First-principles data

Q: What does HSE06 give for Ag2ZnTiTe4 [I-4]?
A: The calculated band gap is 1.2 eV.

Task: estimate the HSEsol result for YIn₃O₆ [R3].
Answer: calculated band gap 3.6 eV

Task: estimate the optB88-vdW result for W₂AlC [P6₃/mmc] (-1.5% isotropic strain within the (101̄0) plane).
Answer: calculated band gap 0.0 eV

Task: estimate the r2SCAN+rVV10 result for HfPtSSe₃ [P3m1] (pressure: 1.5 GPa).
Answer: calculated band gap 0.3 eV